First-principles data

PBEsol gives Mg6NiPtPd4 (I4/mmm) (remark: without LO-TO splitting) a highest optical phonon frequency at Γ of 329 cm⁻¹. PBEsol gives CaZn2PCl3 (Pm) (on the lattice of CaZn2PBr3) (remark: without LO-TO splitting) a highest optical phonon frequency at Γ of 370 cm⁻¹. r²SCAN gives Rb2ZnGeSe4 (I-42m) (-1% biaxial strain in the (100) plane) (remark: without LO-TO splitting) a highest optical phonon frequency at Γ of 285 cm⁻¹. PET-OMat-S (machine-learned potential) predicts that Ag2HgSiSe3Te (Cm) (-0.75% biaxial strain in the (001) plane) (remark: without LO-TO splitting) has a highest optical phonon frequency at Γ of 378 cm⁻¹. PET-MAD-S 1.6 (machine-learned potential) predicts that HfTaGaC (P-3m1) ((11-20) in-plane biaxial strain of +0.5%) (remark: without LO-TO splitting) has a highest optical phonon frequency at Γ of 600 cm⁻¹. HSE06 gives YAg2Al3 (P6/mmm) (remark: without LO-TO splitting) a highest optical phonon frequency at Γ of 418 cm⁻¹. PBEsol gives In3GaAs4 (P-4m2) (+1.5% biaxial strain in the (110) plane) (remark: without LO-TO splitting) a highest optical phonon frequency at Γ of 238 cm⁻¹. HSE06 predicts that Ga2Al3As3Sb2 (Imm2) ((001) in-plane biaxial strain of -1.5%) (remark: without LO-TO splitting) has a highest optical phonon frequency at Γ of 381 cm⁻¹. PET-OMat-S (machine-learned potential) predicts that B19 NbPt ([010], [001] shear strain component = +5.4%) (remark: without LO-TO splitting) has a highest optical phonon frequency at Γ of 198 cm⁻¹. HSE03 gives NbMo5 (Cmmm) (remark: without LO-TO splitting) a highest optical phonon frequency at Γ of 279 cm⁻¹. PBEsol gives BaSr3Ag4Sb4 (C2/m) (remark: without LO-TO splitting) a highest optical phonon frequency at Γ of 169 cm⁻¹. HSE06 gives Pt3Te2 (R32) (remark: without LO-TO splitting) a highest optical phonon frequency at Γ of 186 cm⁻¹. PBEsol predicts that TaPt8 (I4/mmm) (-0.8% uniaxial strain along [100]) (remark: without LO-TO splitting) has a highest optical phonon frequency at Γ of 183 cm⁻¹. PET-OMat-S (machine-learned potential) predicts that Sc4IrAg3 (P4/mmm) (remark: without LO-TO splitting) has a highest optical phonon frequency at Γ of 264 cm⁻¹. HSE06 gives SrGa2Bi (P4/mmm) (remark: without LO-TO splitting) a highest optical phonon frequency at Γ of 147 cm⁻¹. PBEsol gives RbIn2TlSe4 (P-6m2) (+2% biaxial strain in (10-10), no Poisson relaxation) (remark: without LO-TO splitting) a highest optical phonon frequency at Γ of 195 cm⁻¹.